Calculated properties

Ge2 Sc2 Te5 (R3m) / rev-vdW-DF2 / density of electronic states g(E) within roughly 0.2 eV on either side of the Fermi level: 0.211 states/eV per atom